4H-silicon carbide in P6₃mc, Si antisite on the C site adjacent to S at the C position, 4H host, C1-symmetric defect of net charge +2 | PBEsol at r2SCAN's lattice | mean Si–Si distance (defect Si to 4 neighbours) 2.152 angstrom